Simulation summary

crystal	symmetry	theory	hole effective mass (harmonic mean over directions) [mₑ]
orthorhombic B₃NP₂	Imm2	AM05	0.280
trigonal YGaSe₃	P3m1	r2SCAN+rVV10	0.521